Simulation summary

Q: What does DFT (r2SCAN) give for amorphous Zr2Al2O7 with one added Rh atom (charge state +1, averaged over cells) (remark: a learned potential made the glass)?
A: The Bader charge of Rh (at the transition state of migration) is 0.46 e, the net spin moment (at the transition state of migration) is 0.0 μB, the distance from Rh to its nearest atom (at the transition state of migration) is 1.93 Å and the strain energy of the glass (at the transition state of migration) is 3.00 eV.